DFT results

formula	symmetry	system	functional	remark	result
ZrAuIn	P6$_{3}$/mmc	-	OFR2	-	DOS near E$_{F}$ (about ±0.2 eV) 0.357 states/eV per atom
SrPt$_{5}$Sb	P$\bar{1}$	neutral point defect Sb$_{\mathrm{Pt}}$ (site 2 of 5), 42-atom cell	r2SCAN	-	DOS near E$_{F}$ (about ±0.4 eV) 0.560 states/eV per atom
LaZnHfAs$_{3}$	P2$_{1}$/m	neutral point defect Zn$_{\mathrm{i}}$, 24-atom cell	HSE06	-	DOS near E$_{F}$ (about ±0.4 eV) 0.182 states/eV per atom
KNa4I5	Immm	neutral I vacancy (site 2 of 3), 30-atom cell	DD-RSH-CAM	-	theoretical largest eigenvalue gap in the neighborhood of the Fermi level 3.732 eV; theoretical HOMO-LUMO energy gap ΔE$_{HL}$ 1.465 eV; total magnetization of the cell 1 Bohr magnetons; largest local spin magnetic moment μ$_{spin}$ 0.031 Bohr magnetons
Ca$_{2}$Pt$_{2}$Cd(010)	Immm	5.8 Å film	PBEsol	-	DOS near E$_{F}$ (about ±0.2 eV) 0.361 states/eV per atom
B2 PdAl	-	point defect Hf$_{\mathrm{Pd}}$, 3.7% Hf	r2SCAN	-	a 3.064 Å; average nearest-neighbor distance at the 8-coordinate dopant site 2.780 Å; volume change per atom 1.293 %
Ba$_{5}$As$_{2}$	C2/c	point defect Sr$_{\mathrm{Ba}}$ (4-fold site), 5% Sr	vdW-DF3-opt2	-	DOS near E$_{F}$ (about ±0.4 eV) 0.959 states/eV per atom
Ti$_{4}$NbMo$_{3}$C$_{4}$	R3m	neutral point defect Mo$_{\mathrm{Ti}}$ (site 1 of 2), 24-atom cell	r²SCAN+D3(BJ)-ATM	-	DOS near E$_{F}$ (about ±0.4 eV) 0.738 states/eV per atom
Ag$_{4}$Al$_{3}$	Cm	-	EAM (force field)	-	volume per atom 17 Å³ per atom
BaTeSe	Imm2	neutral point defect V$_{\mathrm{Ba}}$ (next to 3 Se and 4 Te), 36-atom cell, from the pure elements	TM	doubtful: it includes the strain energy of another functional's geometry	defect formation enthalpy ΔH$_{f}$ 5.3 eV
ZrCuGeAs(100)	P4/nmm	7.4 Å film	r2SCAN	-	mean nearest-neighbour distance 2.512 Å; height difference between the highest and lowest nuclei in the film 6.008 Å; shortest interatomic distance d$_{min}$ 2.361 Å
FePt$_{2}$Ni$_{6}$(001)	C2/m	14.4 Å film	HSE06	-	DOS near E$_{F}$ (about ±0.2 eV) 0.215 states/eV per atom; spin polarisation near the Fermi level 11.65 %; largest local spin magnetic moment μ$_{spin}$ 3.418 Bohr magnetons
Zr$_{2}$NiCu(001)	P2$_{1}$/m	11.9 Å film	PBEsol	-	E$_{surf}$ 2.1 J/m²
TaVW$_{4}$(110)	P4/mmm	8.9 Å film	HSE12+SOC	-	workfunction 4.9 eV
In3Ga3N2As4	Cm	neutral As vacancy (site 1 of 3), 36-atom cell	r2SCAN	-	mean outward relaxation of the nearest neighbours around the defect -0.238 Å; maximum host-atom displacement 0.691 Å
Cu4Ni2SiGeO10	Cm	-	PBEsol	doubtful: a reported test of magnetic order or of stability may not show what is said of it	net magnetization 0.2 μB per atom
PtSnS	Pca2$_{1}$	neutral point defect Sn$_{\mathrm{Pt}}$, 24-atom cell	r2SCAN	-	mean outward relaxation of the nearest neighbours around the defect 0.129 Å; maximum host-atom displacement 0.178 Å
Rb2Sr4Bi2O9F	Cm	far pair	HSE06	doubtful	theoretical largest eigenvalue gap in the neighborhood of the Fermi level 1.445 eV
La3In2	Immm	(010) surface, 7.4 Å film	r2SCAN	-	E$_{surf}$ 1.0 J/m²
α-PbO2-type SnO$_{2}$	-	point defect Li$_{\mathrm{Sn}}$, 1 in 16	r2SCAN	doubtful: the cell isn't fully relaxed	energy of substitution 6.6 eV
Ba$_{3}$NiO$_{4}$	R$\bar{3}$c	point defect C$_{\mathrm{Ni}}$, 1 in 4	r2SCAN	-	total magnetization of the cell 4 Bohr magnetons; largest local spin magnetic moment μ$_{spin}$ 1.132 Bohr magnetons
K$_{2}$HgGeSe$_{4}$	I$\bar{4}$2m	-	r2SCAN	-	volume per atom 28 Å³ per atom
MgSc4Zr	P4/mmm	(101) surface, 12.4 Å film	rVV10	-	DOS near E$_{F}$ (about ±0.2 eV) 1.639 states/eV per atom
Li$_{2}$Ba$_{2}$ThS$_{5}$	C2/m	-	HSEsol	-	theoretical band gap 2.6 eV
ordered Zr$_{0.75}$Ti$_{0.25}$Pd$_{3}$	P$\bar{3}$m1	-	SevenNet-l3i5 (machine-learned potential)	-	formation energy from the elements -0.8 eV/atom
Y$_{2}$Rh$_{3}$Cu	R$\bar{3}$m	point defect Ni$_{\mathrm{Cu}}$, 1 in 4	optPBE-vdW	doubtful: it includes the strain energy of another functional's geometry	energy of substitution -0.3 eV
La$_{2}$Mo$_{2}$O$_{7}$	I4$_{1}$/amd	point defect Se$_{\mathrm{O}}$ (next to 2 Mo), 1 in 28	r2SCAN	-	DOS near E$_{F}$ (about ±0.4 eV) 0.233 states/eV per atom; spin polarisation near the Fermi level 99.85 %; total magnetization of the cell 16 Bohr magnetons; largest local spin magnetic moment μ$_{spin}$ 1.425 Bohr magnetons
MgCd2Se3	P-3m1	(10-10) surface, 6.8 Å film	HSE06	-	EA 3.5 eV
LaRh$_{2}$CoB	P2/m	-	PBEsol+DMFT	-	max. long-lived d moment (PM state) 0.782 Bohr magnetons; largest instantaneous d-shell magnetic moment 1.514 Bohr magnetons
ordered Cd$_{0.75}$Zn$_{0.25}$S$_{0.5}$Se$_{0.5}$(010)	Amm2	15.8 Å film	TASK	-	theoretical lowest direct bandgap 2.131 eV
SrZn2In	R3m	-	r2SCAN	-	a 4.409 Å; length of lattice vector c 17.89 Å; calculated density 5.513 g/cc; mean nearest-neighbour distance 2.846 Å; shortest interatomic distance d$_{min}$ 2.545 Å
La$_{2}$RuIr$_{3}$	P6$_{3}$/mmc	-	BLYP	doubtful: it includes the strain energy of another functional's geometry	formation energy from the elements -0.6 eV/atom